When the Ag-Cu-Al compound AgCuAl$_{6}$ (Fm$\bar{3}$m) is calculated with hybrid DFT (HSE06) (remark: doubtful), the density of states within about 0.2 eV of the Fermi energy is 0.326 states/eV per atom.
When vanadium sulfide (V$_{3}$S$_{2}$) (I4/mmm) (at p = 1.5 GPa) is calculated with rVV10, the density of states within about 0.2 eV of the Fermi energy is 0.713 states/eV per atom.
We ran hybrid DFT (HSE06) on AlB2-type VB$_{2}$ (P6/mmm) (under uniaxial strain of -1.5% in the [0001] direction) and found that its density of states within about 0.2 eV of the Fermi energy is 0.298 states/eV per atom, its ⟨v$_{F}$⟩ is 6.296 10⁵ m/s, its E$_{strain}$ is 3.012 meV/atom and its uniaxial tensile stress (negative in compression) is -8.448 GPa.
When indium gold antimonide (InAuSb$_{2}$) (Pmm2) is calculated with PBEsol+SOC (remark: doubtful: the cells may differ in a second way, such as a distortion that only some of them made, so their differences needn't come from the stated change), the density of states within about 0.2 eV of the Fermi energy is 0.420 states/eV per atom and the ⟨v$_{F}$⟩ is 9.242 10⁵ m/s.
When strontium gold copper silicide (SrAuCuSi$_{2}$) (I$\bar{4}$m2) (ε = +1.6% along [001], all other strain components zero) is calculated with DFT (PBEsol), the density of states within about 0.2 eV of the Fermi energy is 0.312 states/eV per atom, the E$_{strain}$ is 2.485 meV/atom and the uniaxial tensile stress (negative in compression) is 2.699 GPa.
When the Sr-Ag-Sn compound SrAgSn (P6$_{3}$/mmc) (in the BaAgSn lattice) is calculated with DFT (PBEsol), the density of states within about 0.2 eV of the Fermi energy is 0.926 states/eV per atom, the isotropically averaged Drude plasma energy is 3.930 eV, the in-plane Drude plasma frequency is 4.546 eV, the Drude plasma energy ħω_p along the c axis is 2.236 eV, the mean ρ$_{0}$ × λ over crystal directions is 14.75 10⁻¹⁶ Ω m² and the (ρλ)_ab is 13.33 10⁻¹⁶ Ω m².
When the Ru-Au-Ga compound Ru$_{2}$AuGa$_{4}$ (I4/mmm) is calculated with r²SCAN+SOC, the density of states within about 0.2 eV of the Fermi energy is 0.474 states/eV per atom.
We ran OFR2 on scandium niobium telluride (Sc$_{4}$NbTe$_{4}$) (C2/m) and found that its density of states within about 0.2 eV of the Fermi energy is 0.721 states/eV per atom.
When AlTe (Fm-3m) is calculated with OFR2, the density of states within about 0.2 eV of the Fermi energy is 0.447 states/eV per atom and the ⟨v$_{F}$⟩ is 9.620 10⁵ m/s.
When W2Ti3C5 (P-6m2) is calculated with r²SCAN+rVV10, the density of states within about 0.2 eV of the Fermi energy is 0.511 states/eV per atom, the spin polarization near E$_{F}$ is 27.84 % and the maximum local spin moment is 0.251 Bohr magnetons.
We ran OFR2 on GeSc$_{2}$STe$_{3}$ (R3m) ((0001) in-plane biaxial strain of -0.5%) and found that its density of states within about 0.2 eV of the Fermi energy is 0.253 states/eV per atom.
We ran HSEsol on WTaGe$_{2}$Si$_{2}$ (Amm2) and found that its density of states within about 0.2 eV of the Fermi energy is 0.206 states/eV per atom.
When Heusler HfPd2Sn (Fm-3m) is calculated with DFT (r2SCAN), the density of states within about 0.2 eV of the Fermi energy is 0.377 states/eV per atom and the ⟨v$_{F}$⟩ is 5.538 10⁵ m/s.
When lead germanide (PbGe) (P3m1) is calculated with TASK, the density of states within about 0.2 eV of the Fermi energy is 0.092 states/eV per atom.
When Y2Pt6B (Fm-3m) (on the lattice of Y2Ni6B) is calculated with DFT (r2SCAN), the density of states within about 0.2 eV of the Fermi energy is 0.620 states/eV per atom.
When In$_{5}$PAsSb$_{3}$ (R3m) is calculated with r²SCAN+D4, the density of states within about 0.2 eV of the Fermi energy is 0.038 states/eV per atom.
When BeCdSn2Bi4 (I-4) is calculated with hybrid DFT (HSE06), the density of states within about 0.2 eV of the Fermi energy is 0.030 states/eV per atom.
When BaCo2B2 (I4/mmm) is calculated with OFR2, the density of states within about 0.2 eV of the Fermi energy is 0.362 states/eV per atom.
When the Ca-Ni-Pt-Ga compound Ca$_{2}$NiPtGa (Imm2) (at p = 1.5 GPa) is calculated with hybrid DFT (HSE06), the density of states within about 0.2 eV of the Fermi energy is 0.357 states/eV per atom.
When AlB2-type ZrB2 (P6/mmm) (-1% biaxial strain in the (10-10) plane) is calculated with DFT (PBEsol), the density of states within about 0.2 eV of the Fermi energy is 0.102 states/eV per atom, the E$_{strain}$ is 4.019 meV/atom and the average in-plane normal stress (+ tensile, − compressive) is -6.504 GPa.
When Si$_{2}$CGe (Pmn2$_{1}$) (ε = +2.4% along [010], all other strain components zero) is calculated with DFT-LDA, the density of states within about 0.2 eV of the Fermi energy is 0.168 states/eV per atom, the E$_{strain}$ is 7.283 meV/atom and the uniaxial tensile stress (negative in compression) is 6.361 GPa.
When Ga$_{4}$BP$_{4}$Sb (R3m) (at p = 12 GPa) is calculated with HSE12s, the density of states within about 0.2 eV of the Fermi energy is 0.090 states/eV per atom.
We ran r²SCAN+D3(BJ) on hafnium titanium selenide (Hf$_{2}$TiSe$_{6}$) (R$\bar{3}$) ((0001) in-plane biaxial strain of -3%) and found that its density of states within about 0.2 eV of the Fermi energy is 0.091 states/eV per atom, its E$_{strain}$ is 20.98 meV/atom and its average in-plane normal stress (+ tensile, − compressive) is -4.743 GPa.
We ran hybrid DFT (HSE06) on WPt2Cu (P4/mmm) (+0.75% biaxial strain in the (100) plane) and found that its density of states within about 0.2 eV of the Fermi energy is 0.296 states/eV per atom, its ⟨v$_{F}$⟩ is 7.644 10⁵ m/s, its E$_{strain}$ is 2.401 meV/atom and its average in-plane normal stress (+ tensile, − compressive) is 3.517 GPa.